Simulation summary

| Crystal | System | Functional | Remark | Result |
|---|---|---|---|---|
| otherwise H-covered Si(110) | reaction Ge2H6(g) → Ge2H5* + H* (dissociative adsorption) at two top atoms that surface each other across a trough (bare Si and bare Si), 1.25 nm² cell | transition-state theory on HSE06-D3(BJ)//r²SCAN+rVV10 | r2SCAN+rVV10 missed its lab check on barriers; a barrierless path may exist | log10 of the gas-surface reaction rate in s⁻¹ per free site at a reactant gas pressure of 1 Torr and 400 °C 4.2; log10 of the gas-surface reaction rate in s⁻¹ per free site at a reactant gas pressure of 1 Torr and 600 °C 3.6; log10 of the gas-surface reaction rate in s⁻¹ per free site at a reactant gas pressure of 1 Torr and 800 °C 3.2; log10 of the gas-surface reaction rate in s⁻¹ per free site at a reactant gas pressure of 1 Torr and 1000 °C 3.0; log₁₀ of the first-order rate constant for reaction from the adsorbed state, in s⁻¹, at 400 °C 11.9; log₁₀ of the first-order rate constant for reaction from the adsorbed state, in s⁻¹, at 600 °C 12.0 |
| TMS-capped α-cristobalite SiO₂(101) (2.4 OTMS/nm², 2.4 OH/nm²) | etch step (*O)Si(CH3)3 + FNO(g) → (*O)SiF(CH3)2 + CH3(NO)(g) (FNO replacing CH3), simulation cell with a 1.63 nm² cross-section parallel to the surface | transition-state theory on RPBE//r²SCAN+rVV10 | r2SCAN+rVV10 missed its lab check on barriers; a lower path may exist | log10 of the rate of passing over the activation barrier in s⁻¹ per available site, gas reactant at 1 Torr, 25 °C -31.9; log10 of the rate of passing over the activation barrier in s⁻¹ per available site, gas reactant at 1 Torr, 250 °C -18.0; log10 of the rate of passing over the activation barrier in s⁻¹ per available site, gas reactant at 1 Torr, 600 °C -10.4 |
| clean Si(001)-2×1, with its top three layers of Ge | reaction Si2H6(g) → Si2H5* + H* (dissociative adsorption) at the two atoms of one dimer (bare Ge and bare Ge), 2.36 nm² cell | transition-state theory on r²SCAN+rVV10 | this method missed its lab check on barriers | log10 of the gas-surface reaction rate in s⁻¹ per free site at a reactant gas pressure of 1 Torr and 400 °C 1.4; log10 of the gas-surface reaction rate in s⁻¹ per free site at a reactant gas pressure of 1 Torr and 600 °C 1.5; log10 of the gas-surface reaction rate in s⁻¹ per free site at a reactant gas pressure of 1 Torr and 800 °C 1.6; log10 of the gas-surface reaction rate in s⁻¹ per free site at a reactant gas pressure of 1 Torr and 1000 °C 1.7; log₁₀ of the first-order rate constant for reaction from the adsorbed state, in s⁻¹, at 400 °C 8.2; log₁₀ of the first-order rate constant for reaction from the adsorbed state, in s⁻¹, at 600 °C 9.0 |